Simulation summary

formula & system & method & remark & initial-state chemical shift of the oxygen 1s binding energy, referenced to the perfect lattice, for the atom with the higher value of 2 distinct kinds lying 2.8 Å from the centre of the defect [eV] & defect-induced change in the 1s binding energy of one oxygen atom 3.0 Å from the center of the defect (initial-state model, relative to the perfect crystal) [eV] & defect-induced change in the 1s binding energy of one oxygen atom 3.2 Å from the center of the defect (initial-state model, relative to the perfect crystal) [eV] & defect-induced change in the 1s binding energy of one oxygen atom 3.6 Å from the center of the defect (initial-state model, relative to the perfect crystal) [eV] & defect-induced change in the 1s binding energy of one oxygen atom 4.0 Å from the center of the defect (initial-state model, relative to the perfect crystal) [eV] & defect-induced change in the 1s binding energy of one oxygen atom 4.5 Å from the center of the defect (initial-state model, relative to the perfect crystal) [eV] \\
\hline
m-ZrO$_2$ & Si$_{Zr}$–Mg$_{Zr}$ center, in the q = -2 charge state & DFT-r2SCAN & such values missed their lab check & 0.07 & -0.72 & -0.74 & -0.71 & -0.89 & -0.82 \\